DFT results

crystal, space group, method, result
Zr2HfCa3N6, "C2/m, No. 12", r²SCAN, rms displacement u_rms of Ca along [100] at T = 298 K 0.065 Å; r.m.s. amplitude of vibration of calcium parallel to the b axis at 298 K 0.065 Å; square root of the c-axis mean-square displacement (MSD) of Ca at 298 K 0.064 Å; rms displacement u_rms of Hf along [100] at T = 298 K 0.057 Å; r.m.s. amplitude of vibration of hafnium parallel to the b axis at 298 K 0.059 Å; square root of the c-axis mean-square displacement (MSD) of Hf at 298 K 0.058 Å
ScAgCaS3, "P21/m, No. 11", r²SCAN, rms displacement u_rms of Sc along [100] at T = 298 K 0.096 Å; r.m.s. amplitude of vibration of scandium parallel to the b axis at 298 K 0.090 Å; square root of the c-axis mean-square displacement (MSD) of Sc at 298 K 0.119 Å; rms displacement u_rms of S along [100] at T = 298 K 0.133 Å; r.m.s. amplitude of vibration of sulfur parallel to the b axis at 298 K 0.098 Å; square root of the c-axis mean-square displacement (MSD) of S at 298 K 0.128 Å
GeSe2O6, "P21/c, No. 14", r²SCAN, rms displacement u_rms of O along [100] at T = 298 K 0.092 Å; r.m.s. amplitude of vibration of oxygen parallel to the b axis at 298 K 0.100 Å; square root of the c-axis mean-square displacement (MSD) of O at 298 K 0.099 Å
Ru3Ti2As2, "R3m, No. 160", r²SCAN, square root of the c-axis mean-square displacement (MSD) of Ti at 298 K 0.064 Å; rms vibrational amplitude of titanium in a direction perpendicular to c at 298 K 0.062 Å; square root of the c-axis mean-square displacement (MSD) of Ru at 298 K 0.057 Å; rms vibrational amplitude of ruthenium in a direction perpendicular to c at 298 K 0.056 Å; square root of the c-axis mean-square displacement (MSD) of As at 298 K 0.067 Å; rms vibrational amplitude of arsenic in a direction perpendicular to c at 298 K 0.063 Å
GaYSi, "Imma, No. 74", r²SCAN, rms displacement u_rms of Si along [100] at T = 298 K 0.081 Å; r.m.s. amplitude of vibration of silicon parallel to the b axis at 298 K 0.093 Å; square root of the c-axis mean-square displacement (MSD) of Si at 298 K 0.072 Å
BaY2MgO5, Immm, r²SCAN, rms displacement u_rms of Mg along [100] at T = 298 K 0.053 Å; r.m.s. amplitude of vibration of magnesium parallel to the b axis at 298 K 0.097 Å; square root of the c-axis mean-square displacement (MSD) of Mg at 298 K 0.077 Å; rms displacement u_rms of O along [100] at T = 298 K 0.085 Å; r.m.s. amplitude of vibration of oxygen parallel to the b axis at 298 K 0.088 Å; square root of the c-axis mean-square displacement (MSD) of O at 298 K 0.082 Å
spodiosite-type Ca2AsO4Cl, -, r²SCAN, rms displacement u_rms of Ca along [100] at T = 298 K 0.092 Å; r.m.s. amplitude of vibration of calcium parallel to the b axis at 298 K 0.082 Å; square root of the c-axis mean-square displacement (MSD) of Ca at 298 K 0.096 Å; rms displacement u_rms of As along [100] at T = 298 K 0.070 Å; r.m.s. amplitude of vibration of arsenic parallel to the b axis at 298 K 0.069 Å; square root of the c-axis mean-square displacement (MSD) of As at 298 K 0.071 Å
GaSr6N5, "P63/mcm, No. 193", r²SCAN, square root of the c-axis mean-square displacement (MSD) of Sr at 298 K 0.095 Å; rms vibrational amplitude of strontium in a direction perpendicular to c at 298 K 0.095 Å; square root of the c-axis mean-square displacement (MSD) of Ga at 298 K 0.088 Å; rms vibrational amplitude of gallium in a direction perpendicular to c at 298 K 0.074 Å; square root of the c-axis mean-square displacement (MSD) of N at 298 K 0.116 Å; rms vibrational amplitude of nitrogen in a direction perpendicular to c at 298 K 0.097 Å
WHfMgO6, "P42nm, No. 102", r²SCAN, square root of the c-axis mean-square displacement (MSD) of Mg at 298 K 0.065 Å; rms vibrational amplitude of magnesium in a direction perpendicular to c at 298 K 0.079 Å; square root of the c-axis mean-square displacement (MSD) of Hf at 298 K 0.060 Å; rms vibrational amplitude of hafnium in a direction perpendicular to c at 298 K 0.074 Å; square root of the c-axis mean-square displacement (MSD) of W at 298 K 0.054 Å; rms vibrational amplitude of tungsten in a direction perpendicular to c at 298 K 0.061 Å
ruthenium(III) bromide, "P63/mcm, No. 193", r²SCAN+rVV10, square root of the c-axis mean-square displacement (MSD) of Ru at 298 K 0.115 Å; rms vibrational amplitude of ruthenium in a direction perpendicular to c at 298 K 0.116 Å; square root of the c-axis mean-square displacement (MSD) of Br at 298 K 0.125 Å; rms vibrational amplitude of bromine in a direction perpendicular to c at 298 K 0.141 Å
Fe4NiZnO8, "R3m, No. 160", r²SCAN+U, square root of the c-axis mean-square displacement (MSD) of O at 298 K 0.075 Å; rms vibrational amplitude of oxygen in a direction perpendicular to c at 298 K 0.073 Å
Ta2MnS6, "C2/m, No. 12", r²SCAN+rVV10, rms displacement u_rms of Mn along [100] at T = 298 K 0.108 Å; r.m.s. amplitude of vibration of manganese parallel to the b axis at 298 K 0.109 Å; square root of the c-axis mean-square displacement (MSD) of Mn at 298 K 0.088 Å; rms displacement u_rms of Ta along [100] at T = 298 K 0.099 Å; r.m.s. amplitude of vibration of tantalum parallel to the b axis at 298 K 0.068 Å; square root of the c-axis mean-square displacement (MSD) of Ta at 298 K 0.077 Å
AgAsSeO6, "P312, No. 149", r²SCAN, square root of the c-axis mean-square displacement (MSD) of Ag at 298 K 0.096 Å; rms vibrational amplitude of silver in a direction perpendicular to c at 298 K 0.134 Å; square root of the c-axis mean-square displacement (MSD) of As at 298 K 0.095 Å; rms vibrational amplitude of arsenic in a direction perpendicular to c at 298 K 0.064 Å; square root of the c-axis mean-square displacement (MSD) of Se at 298 K 0.091 Å; rms vibrational amplitude of selenium in a direction perpendicular to c at 298 K 0.063 Å
rubidium tetrachlorocuprate, "Cmce, No. 64", r²SCAN+rVV10, rms displacement u_rms of Rb along [100] at T = 298 K 0.138 Å; r.m.s. amplitude of vibration of rubidium parallel to the b axis at 298 K 0.168 Å; square root of the c-axis mean-square displacement (MSD) of Rb at 298 K 0.168 Å; rms displacement u_rms of Cu along [100] at T = 298 K 0.125 Å; r.m.s. amplitude of vibration of copper parallel to the b axis at 298 K 0.132 Å; square root of the c-axis mean-square displacement (MSD) of Cu at 298 K 0.132 Å
Ba4In2Se2S5, P4/mbm, r²SCAN+rVV10, square root of the c-axis mean-square displacement (MSD) of Ba at 298 K 0.108 Å; rms vibrational amplitude of barium in a direction perpendicular to c at 298 K 0.109 Å; square root of the c-axis mean-square displacement (MSD) of In at 298 K 0.088 Å; rms vibrational amplitude of indium in a direction perpendicular to c at 298 K 0.114 Å; square root of the c-axis mean-square displacement (MSD) of Se at 298 K 0.111 Å; rms vibrational amplitude of selenium in a direction perpendicular to c at 298 K 0.125 Å
ZrInCuS3, "P21/m, No. 11", r²SCAN, rms displacement u_rms of Zr along [100] at T = 298 K 0.103 Å; r.m.s. amplitude of vibration of zirconium parallel to the b axis at 298 K 0.080 Å; square root of the c-axis mean-square displacement (MSD) of Zr at 298 K 0.102 Å; rms displacement u_rms of S along [100] at T = 298 K 0.104 Å; r.m.s. amplitude of vibration of sulfur parallel to the b axis at 298 K 0.092 Å; square root of the c-axis mean-square displacement (MSD) of S at 298 K 0.103 Å
TaCu3TeSe2S, "Cm, No. 8", r²SCAN, rms displacement u_rms of Cu along [100] at T = 298 K 0.120 Å; r.m.s. amplitude of vibration of copper parallel to the b axis at 298 K 0.119 Å; square root of the c-axis mean-square displacement (MSD) of Cu at 298 K 0.119 Å; rms displacement u_rms of Ta along [100] at T = 298 K 0.081 Å; r.m.s. amplitude of vibration of tantalum parallel to the b axis at 298 K 0.080 Å; square root of the c-axis mean-square displacement (MSD) of Ta at 298 K 0.080 Å
Al2MgCaBa2F14, "C2/c, No. 15", r²SCAN, rms displacement u_rms of F along [100] at T = 298 K 0.105 Å; r.m.s. amplitude of vibration of fluorine parallel to the b axis at 298 K 0.105 Å; square root of the c-axis mean-square displacement (MSD) of F at 298 K 0.106 Å
Tl2SiS3, "P-1, No. 2", r²SCAN+rVV10, rms displacement u_rms of S along [100] at T = 298 K 0.168 Å; r.m.s. amplitude of vibration of sulfur parallel to the b axis at 298 K 0.159 Å; square root of the c-axis mean-square displacement (MSD) of S at 298 K 0.143 Å
dibarium trisilicate, "P21/c, No. 14", r²SCAN, rms displacement u_rms of Ba along [100] at T = 298 K 0.097 Å; r.m.s. amplitude of vibration of barium parallel to the b axis at 298 K 0.098 Å; square root of the c-axis mean-square displacement (MSD) of Ba at 298 K 0.089 Å; rms displacement u_rms of Si along [100] at T = 298 K 0.086 Å; r.m.s. amplitude of vibration of silicon parallel to the b axis at 298 K 0.078 Å; square root of the c-axis mean-square displacement (MSD) of Si at 298 K 0.080 Å
Ga5AgS8, "P-42m, No. 111", r²SCAN, square root of the c-axis mean-square displacement (MSD) of Ag at 298 K 0.121 Å; rms vibrational amplitude of silver in a direction perpendicular to c at 298 K 0.173 Å; square root of the c-axis mean-square displacement (MSD) of Ga at 298 K 0.103 Å; rms vibrational amplitude of gallium in a direction perpendicular to c at 298 K 0.095 Å; square root of the c-axis mean-square displacement (MSD) of S at 298 K 0.100 Å; rms vibrational amplitude of sulfur in a direction perpendicular to c at 298 K 0.101 Å
FeMg2BaH8, "P-3m1, No. 164", r²SCAN, square root of the c-axis mean-square displacement (MSD) of Ba at 298 K 0.088 Å; rms vibrational amplitude of barium in a direction perpendicular to c at 298 K 0.091 Å; square root of the c-axis mean-square displacement (MSD) of Mg at 298 K 0.093 Å; rms vibrational amplitude of magnesium in a direction perpendicular to c at 298 K 0.093 Å; square root of the c-axis mean-square displacement (MSD) of Fe at 298 K 0.080 Å; rms vibrational amplitude of iron in a direction perpendicular to c at 298 K 0.067 Å
HfCu2TeSeS, "C2/m, No. 12", r²SCAN, rms displacement u_rms of Cu along [100] at T = 298 K 0.120 Å; r.m.s. amplitude of vibration of copper parallel to the b axis at 298 K 0.118 Å; square root of the c-axis mean-square displacement (MSD) of Cu at 298 K 0.116 Å; rms displacement u_rms of Hf along [100] at T = 298 K 0.086 Å; r.m.s. amplitude of vibration of hafnium parallel to the b axis at 298 K 0.088 Å; square root of the c-axis mean-square displacement (MSD) of Hf at 298 K 0.092 Å
Pd4TiZrHfAs4, "Pm, No. 6", r²SCAN, rms displacement u_rms of Ti along [100] at T = 298 K 0.072 Å; r.m.s. amplitude of vibration of titanium parallel to the b axis at 298 K 0.080 Å; square root of the c-axis mean-square displacement (MSD) of Ti at 298 K 0.077 Å; rms displacement u_rms of Pd along [100] at T = 298 K 0.088 Å; r.m.s. amplitude of vibration of palladium parallel to the b axis at 298 K 0.083 Å; square root of the c-axis mean-square displacement (MSD) of Pd at 298 K 0.081 Å